Calculated properties

Ti₂Co₃Ga₂ [#166] was studied in DFT-r2SCAN, where its largest spin moment within a sphere equals 0.98 μB.
Within DFT-r2SCAN, LaUZn₂Sb₂O₂ [#99] is found to have an electrons per atom (filled shells, Sb 5p) of 4.3, a band centre from the valence band top (filled shells, Sb 5p) of -3.30 eV, an electrons per atom (filled shells, O 2p) of 4.7 and a band centre from the valence band top (filled shells, O 2p) of -5.29 eV.